At the HSE06 level, the oxygen–sulfur complex (O_i–S_Ge) in diamond-cubic germanium [Fd-3m] (at the measured lattice, charge 0, C1 symmetry) shows a mean distance from O to 2 Ge neighbours (for the defect's O, 64-site cell, one k-point) of 1.761 Å and a mean distance from S to 2 Ge neighbours (for the defect's S, 64-site cell, one k-point) of 2.329 Å.